Simulation summary

According to r2SCAN meta-GGA, Mg replacing Sn (site 1 of 2) in Au₃In₄Sn₂ in P3m1 (1-in-8 replacement) has a lattice constant a of 4.701 Å, a cell parameter along the c axis of 11.29 Å, an average distance from the impurity site to the 4 nearest atoms of 2.815 Å and a ΔV/V (per-atom volumes) of -0.958 %.

At the HSE06 hybrid DFT level, a neutral vacant I site in a sheet of AcTlI (periodic cell with 24 atoms) (remark: doubtful) shows an EA of 3.4 eV.

According to HISS, C substituting for N in ZrTiN in Pmmn (1 in 8) has an electronic density of states near the Fermi level (within about 0.4 eV) of 0.479 states/eV per atom.

According to r2SCAN meta-GGA, Pd6AuIn8 in R-3 has an electronic density of states near the Fermi level (within about 0.4 eV) of 0.336 states/eV per atom.